compound & symmetry & system & theory & median heat-carrier MFP [nm] & median heat-carrier speed [km/s] & median phonon lifetime (heat-carrying modes) [ps] \\
\hline
V3B2 & P4/mbm, #127 & for T = 600 K & r²SCAN & 120 & 5.4 & 19 \\
Y2Cl3 & C2/m & at 600 K & r2SCAN+rVV10 & 11 & 2.2 & 4.7 \\
SrPtWO6 & P312, #149 & for T = 600 K & r²SCAN & 10 & 2.2 & 4.1 \\
Ag2FeInO4 & P-3m1, #164 & for T = 600 K & r2SCAN+U & 23 & 3.1 & 6.8 \\